Computed values

The etch step (*O)SiF(CH3)2 + H2O(g) → *OH + SiF(CH3)2(OH)(g) (H2O breaking the last Si-O back bond) on α-cristobalite SiO2(101) surface with 4.9 single silanols/nm² (computational cell spanning 1.63 nm² in the surface plane) was studied in transition-state theory on HSE06-D3(BJ)//r2SCAN+rVV10 (remark: r2SCAN+rVV10 missed its lab check on barriers), where its log10 reaction rate (s⁻¹ per free site, from gas, 1 Torr, 25 °C) equals -14.8, its log10 reaction rate (s⁻¹ per free site, from gas, 1 Torr, 250 °C) equals -7.7, its log10 reaction rate (s⁻¹ per free site, from gas, 1 Torr, 600 °C) equals -3.9, its log₁₀ of the surface reaction rate constant k (s⁻¹) from the adsorbed state at 25 °C equals -14.2, its log₁₀ of the surface reaction rate constant k (s⁻¹) from the adsorbed state at 250 °C equals -2.9 and its log₁₀ of the surface reaction rate constant k (s⁻¹) from the adsorbed state at 600 °C equals 3.0.